DFT results

Calculations on Zr2FeAl3 (R-3m) (spins up-up-down-down) with PBEsol yield a mean distance to the nearest neighbour of 2.701 Å.
With HSE06, we obtain for Al$_2$GaAs$_3$ (P3m1) a volume of 22.8 Å³ per atom.